1. beryllium zinc sulfide (BeZn3S4) (P-43m, cubic): evGW0@r2SCAN theoretical widest gap in the density of states around EF 4.364 eV, theoretical HOMO-LUMO gap 4.364 eV
2. intermetallic MgTiRhPt (P-42m, tetragonal): PBEsol (remark: doubtful) electronic density of states near the Fermi level (within about 0.4 eV) 0.679 states/eV per atom
3. RbAg2FeV2O8 (P-3, trigonal), neutral vanadium-on-Ag antisite defect, 42-atom cell: DD-RSH-CAM (remark: not the ground state; doubtful) theoretical widest gap in the density of states around EF 2.181 eV
4. hafnium niobium carbide (Hf4NbC5) (I4/m, tetragonal), (100)-oriented surface, 3.6 Å film: r2SCAN surface energy γ 2.77 J m⁻²
5. lead cadmium sulfide (Pb4CdS5) (Immm, orthorhombic): HSE06 crystallographic density Dx 7.227 g/cm^3, average nearest-neighbor distance 2.848 Å, unit-cell parameter a 4.113 Å, cell length b 5.923 Å, unit-cell edge length c 20.78 Å, average distance from S to its 6 nearest neighbors 2.939 Å
6. intermetallic RhCuAl2 (Fm-3m, cubic), Pb incorporated on the Al sublattice (PbAl), 1 in 16: HSE06 energy of substitution 2.70 eV
7. Zr3Ti2Sb3 (P63/mcm): r2SCAN unit-cell parameter a 8.290 Å, unit-cell edge length c 5.582 Å
8. intermetallic Cu6Zn(10-11) surface (R-3, rhombohedral), 12.7 Å film: r2SCAN+D3(BJ) electronic density of states near the Fermi level (within about 0.2 eV) 0.297 states/eV per atom
9. intermetallic HfZrGa2(001) surface (I-4m2, tetragonal), 10.1 Å film: r2SCAN work function 3.07 eV
10. intermetallic TaIrCoAl (P4mm, tetragonal), neutral Al monovacancy (VAl), 32-atom cell, from the pure elements: vdW-DF-cx (remark: doubtful: it includes the strain energy of another functional's geometry) defect formation enthalpy ΔHf 3.80 eV
11. gallium telluride (Ga7Te10) (R32, rhombohedral), Pt incorporated on the Te sublattice (PtTe) (site 3 of 5), 1 in 20: BEEF-vdW (remark: doubtful: it includes the strain energy of another functional's geometry) energy of substitution 0.85 eV
12. CoC4N2H4Cl2 (Cmmm, orthorhombic), isolated sheet, 3 layers: EV93 net magnetization 0.23 Bohr magnetons per atom